DFT results

ωB97X-D3(BJ) run on the gas-phase ligand exchange PtH(CH3)(cod) + BH3 → PtH2(cod) + BH2CH3, cod: 1,5-cyclooctadiene finished: Pt-H distance (new bond in the first product) = 1.59 Å, Pt-H Mayer bond order (new bond in the first product) = 0.91, Hirshfeld charge on the Pt in the first product = 0.17 e, B-C distance (new bond in the second product) = 1.56 Å, B-C Mayer bond order (new bond in the second product) = 1.16, Hirshfeld charge on the B in the second product = 0.18 e